DFT-PBEsol gives the (02-27) surface of Ba3Y4O9 [R3] a surface energy of 1.0 J/m².
DFT-r2SCAN gives the (0001) surface of AlB2-type ScB2 [P6/mmm] a surface energy of 3.4 J/m².
DFT-r2SCAN gives an AlC₂LiN₄(1 1 0) slab [I4̄2d, No. 122] a surface energy of 0.7 J/m².
DFT-r2SCAN gives a F₆GePb(415̄0) slab [R3̄, No. 148] a surface energy of 0.3 J/m².